Calculated properties

- monoclinic In₂Ga₃P₅ (indium gallium phosphide) in Cm, +2.4% uniaxial strain along [010]: SevenNet-0+D3(BJ) (machine-learned potential) strain energy 2.954 meV/atom, σ_uniaxial (tensile > 0) 1.798 GPa
- Sc4Pd2AgIn in R-3m, +1% biaxial strain in the (11-20) plane: PET-OMat-S (machine-learned potential) strain energy 1.311 meV/atom, average in-plane stress (σ_xx + σ_yy)/2 (tensile > 0) 1.035 GPa
- tetragonal Sr₄Ir₄Ga₂SiGe in I4mm, +1.2% uniaxial strain along [100]: PET-OMAD-S (machine-learned potential) strain energy 1.448 meV/atom, σ_uniaxial (tensile > 0) 1.594 GPa
- Mg6Pd2AlGa in Pmm2, -0.5% uniaxial strain along [010]: PBEsol (remark: doubtful) strain energy 0.203 meV/atom
- tetragonal Fe₆GaTl intermetallic in P4/mmm, -0.75% biaxial strain in the (001) plane: LDA strain energy 0.638 meV/atom, average in-plane stress (σ_xx + σ_yy)/2 (tensile > 0) -1.084 GPa
- USiS in P4/nmm, +2.4% biaxial strain in the (001) plane, other dimensions held: PET-OMat-S (machine-learned potential) strain energy 19.16 meV/atom, average in-plane stress (σ_xx + σ_yy)/2 (tensile > 0) 6.348 GPa
- tetragonal MgSc₂Fe intermetallic in P4/mmm, -2% biaxial strain in the (001) plane: PBEsol strain energy 6.520 meV/atom, average in-plane stress (σ_xx + σ_yy)/2 (tensile > 0) -2.367 GPa
- trigonal La₉Co₂NiBi₃ intermetallic in P3̄m1, -2.4% uniaxial strain along [1-100]: r2SCAN strain energy 2.493 meV/atom, σ_uniaxial (tensile > 0) -0.971 GPa